At the PBEsol level, cubic K2SnCl6 (Fm-3m) (remark: doubtful) shows a hole mass (harmonic mean over directions) of 1.340 m_e.